Task: estimate the HSE result for the barium yttrium magnesium oxide BaY2MgO5 [#71].
Answer: calculated band gap 4.48 eV

Task: estimate the r²SCAN result for the Y-Mg-Zn compound YMg2Zn4 [#71].
Answer: calculated band gap 0.00 eV

Q: What does HSE give for Cs2W(O2)4 [P21/c]?
A: The calculated band gap is 4.21 eV.

Q: What does HSE give for the cesium tantalum nickel sulfide Cs3Ta2Ni3S8 [#5]?
A: The calculated band gap is 2.18 eV.

Task: estimate the r²SCAN result for Y2Rh3Si [R-3m].
Answer: calculated band gap 0.00 eV

Task: estimate the HSE result for Li2TlGaO4 [I-42m].
Answer: calculated band gap 2.59 eV

Task: estimate the HSE result for CsTaMoO6 [Imma].
Answer: calculated band gap 3.46 eV

Task: estimate the r²SCAN result for NpLi3Ge2Se6 [#12].
Answer: calculated band gap 0.00 eV

Task: estimate the r²SCAN result for Sc4CuAl [Cm].
Answer: calculated band gap 0.00 eV

Task: estimate the HSE result for C24H26CuO4 [#2].
Answer: calculated band gap 3.65 eV

Q: What does HSE give for Pt2VS6 [P-1]?
A: The calculated band gap is 0.92 eV.

Q: What does HSE give for C21H25NO6 [#1]?
A: The calculated band gap is 4.35 eV.